Calculated properties

- interstitial H in amorphous In-Ga-Zn oxide (In:Ga:Zn = 3:1:1), 168-atom sample no. 8, Fermi level at the conduction band minimum, against ½H2: DD-PBE0 (remark: a learned potential made the glass; not checked against measurements) ΔEf(q = -1) at the lowest-energy site, with q = -1 limited to the hydride 0.67 eV
- monoclinic O2Zr, Y incorporated on the Zr sublattice complexed with Nb incorporated on the Zr sublattice (Y_{Zr}–Nb_{Zr}), charge +1, spin 1/2, about C1 symmetry, nucleus: Zr with 7 O at 2.03 to 2.34 Å, 2.17 Å from the atom with the most spin: PBEsol on HSE06 geometries (remark: the isotropic part lacks core polarization) b(⁹¹Zr) (axial hf coupling, A∥ = a + 2b) 0.32 MHz
- Al3Sc-on-Al3Sc(111) thermal ALD (Al/Sc-terminated starting surface, ScCl3 pulse then AlH(CH3)2 pulse), doses: 10 Pa for 2 s then 100 Pa for 10 s, with 5 s purges: a mean-field microkinetic model on rev-vdW-DF2 (worse than guessing on published processes) (remark: this model missed its lab check; saturation is unsure, as dense layers rebuild the surface; the cycles deposit an excess of the co-reactant's metal, with solid C favoured; the co-reactant alone keeps depositing its own metal; not yet steady) net GPC (Al, 400 °C) 15 atoms/nm²
- GaInO4Zn (space group #160), Si incorporated on the O sublattice (Si_{O}), Si_O in an ordered model, O site with 1 Zn / 3 In nearest neighbours, defect charge +4, Si displaced from the lattice site, interstitial-plus-vacancy-like: r2SCAN + T-matrix (remark: not checked against measurements; the defect's scattering is probably a little low; a charged defect's resonance can depend on the cell's size; the real, disordered material conducts heat much less well; rough, as an atom is too loosely held to be harmonic) ν_res, lowest resonant scattering frequency of phonons, sharp or broad, from phase shifts 1.1 THz
- amorphous In-Ga-Zn oxide (In:Ga:Zn = 1:2:1), O atom (of a hydroxyl; neighbours Ga at 1.87 Å (which has 4 O), Zn at 2.02 Å (4 O); H at 0.970 Å; 0.97 Å from the defect) at interstitial H (charge +1; as a hydroxyl; nearest metals Ga at 2.5 Å, Zn at 2.5 Å, Zn at 2.6 Å, In at 2.8 Å and Ga at 3.0 Å): HSE06 on r2SCAN geometries (remark: such values missed their lab check; a learned potential made the glass; the sign means little, as η is near 1) ¹⁷O quadrupole coupling C_Q (eQV_zz/h) 7.27 MHz, asymmetry parameter η of the electric field gradient tensor 0.95
- HF2⁻-mediated Si–N bond breaking in the Si(NH2)3-NH2 cluster model of silicon nitride in water, 2 extra explicit H2O, [etchant] = 1 M, associative pathway: LC-ωPBE-D3(BJ)/SMD//B3LYP-D4 (remark: this method missed its lab check) ΔGRC relative to isolated reactants (T = 25 °C) 21.1 kJ mol⁻¹, ΔG‡(TS1) vs. separated reactants (Si–F formation, 25 °C) 43.2 kJ mol⁻¹, G_rel of the 1st intermediate (adduct, T = 25 °C, referenced to separated reactants) -18.3 kJ mol⁻¹, ΔG(IM2) relative to isolated reactants (adduct, T = 25 °C) -17.6 kJ mol⁻¹, Gibbs free energy change ΔG on going from the separated reactants to the second TS (Si–N scission) at 25 °C 11.8 kJ mol⁻¹, free energy of the product complex with respect to the isolated reactants at 25 °C -56.0 kJ mol⁻¹
- AlAs8Ga7 (space group #216), B incorporated on the As sublattice (B_{As}), ordered alloy, 16e, Ga×4 at 2.46 Å on average: r2SCAN with HSE06 band edges (remark: a further charge may be stable) highest stable defect charge state 0.00 e, minimum stable charge state -2 e
- (111) face of bare platinum, ordered monolayer of the sulfonic acid C4H10O3S (R-SO3H → RSO3* + ½ H2, R = butyl), coverage 3.75 molecules nm⁻², 1 per surface cell: BEEF-vdW on rev-vdW-DF2 geometries (remark: not checked against measurements) per-molecule reaction energy ΔEr (from the uncoated surface and gaseous reactant, ΔEr < 0 favorable) -0.25 eV, WF of the uncoated surface 5.92 eV
- amorphous mixed oxide of indium, gallium and zinc in the atomic proportions 4:1:1, O atom (bonded to 3 In; 3.45 Å from the defect) at interstitial H (charge -1; as H on metal; nearest metals Zn at 1.6 Å, In at 1.9 Å, Ga at 2.8 Å, In at 2.9 Å and Ga at 3.0 Å): r2SCAN meta-GGA (remark: not checked against measurements; a learned potential made the glass; usually not the lowest form at this charge; includes a lasting rearrangement of the glass; without the cell's charged background, about 0.2 eV higher per unit of positive charge; with the core hole its sign may differ) initial-state O 1s binding energy relative to the average for oxygen in the defect-free film -0.74 eV, initial-state ΔBE(O 1s) vs. the same atom without the defect 0.07 eV
- homogeneous gas-phase protolytic reaction between Ta(CH3O)(CH3)3Cl and CH3OH producing Ta(CH3O)2(CH3)3 and HCl: PW6B95-D3(BJ)//ωB97X-D3(BJ) (remark: the same calculation in ωB97M-V missed its lab check on activation energies) activation enthalpy ΔH‡ at 298 K for the singlet pathway from isolated reactants 16.6 kJ mol⁻¹
- interstitial O near the HfO2/Ge(001) interface, 1.1 Å into the Ge from interface 1, the upper (001) face of Ge against HfO2, bonded to 2 Ge at charge +2, bonded to 1 Ge + 1 Hf at charge -2: HISS (remark: one site in one model; shallow levels aren't counted; includes a wider rearrangement of the stack) equilibrium charge state at EF = E_VBM of Ge 2 e, stable charge state with the Fermi level at the conduction band minimum of Ge 0.00 e
- homogeneous gas-phase protolytic reaction between Zr(OH)F3 and H2O producing Zr(OH)2F2 and HF: transition-state theory with Eckart tunneling on ωB97M-V//ωB97X-D3(BJ) (remark: this method missed its lab check on rates) log10(k∞/cm³ molecule⁻¹ s⁻¹) at 100 °C -15.6, log10(k∞/cm³ molecule⁻¹ s⁻¹) at 200 °C -14.4, log10(k∞/cm³ molecule⁻¹ s⁻¹) at 300 °C -13.9, log10(k∞/cm³ molecule⁻¹ s⁻¹) at 400 °C -13.7
- a-Al2O3 functionalized with OH at 7.2 groups/nm², surface Al atom (bonded to 5 O, and to O of the adsorbate; 2.0 Å below the adsorbate-free surface's top heavy atom) beside intact adsorbed Ti(OiPr)4, surface coverage 0.45 nm⁻²: r2SCAN ΔSCF on r2SCAN+rVV10 geometries (remark: its lab check passed, but had no case like this; one small patch, and a learned potential made the glass; the surface is metastable, as it has a lower form; a bond of the surface opens) Al 2p3/2 binding energy shift relative to the substrate peak 0.61 eV, Al 2p3/2 initial-state shift vs. the substrate line 0.64 eV, ΔBE_final(Al 2p3/2) vs. substrate peak -0.03 eV
- gaseous AlHI2, name: hydridodiiodoaluminium: G0W0@ωB97X-D3(BJ)//ωB97X-D3(BJ) binding energy of occupied level 1 counted down from the HOMO, degenerate levels counted once 10.0 eV
- fluorinated m-HfO2(-111) (18.3 F/nm²), one impact of a neutral 25 eV Kr atom, at normal incidence onto a 0 K slab, aimed 0.1 Å from the highest Hf, flight line 0.54 Å from F (height 1.8 Å above the top) and 0.10 Å from Hf (at the top): r2SCAN molecular dynamics (remark: one trajectory, not a mean) max. Kr depth relative to the highest host atom (positive below, negative above) -1.64 angstrom, distance of closest approach between the projectile and any F atom 1.79 angstrom, distance of closest approach between the projectile and any Hf atom 2.08 angstrom, distance of closest approach between the projectile and any O atom 2.35 angstrom, maximum recoil energy Er,max of O slab atoms 0.64 eV, maximum recoil energy Er,max of Hf slab atoms 4.26 eV
- Cl-terminated Si0.5Ge0.5(100)-(2×1) surface with one Cl per dimer atom, etch step (*Si)GeCl3 + Cl(g) → *Si• + GeCl4(g) (Cl• breaking the last Ge-Si back bond, from the Ge side; once the site has reacted with 2 Cl2), one Ge at the site coordinated before the step to Cl at 2.17, 2.18 and 2.19 Å and Si at 2.53 Å, 1.22 nm² simulation cell: HSE06-D3(BJ)//r2SCAN+rVV10 (remark: not checked against measurements; includes the strain of a crowded layer; one random arrangement of the alloy; without the halogen atom's spin-orbit coupling) ΔE_ads before reaction (negative if bound) -0.29 eV, E_rxn, isolated reactants to isolated products -3.49 eV, ΔE from separated reactants to adsorbed products, prior to desorption -3.92 eV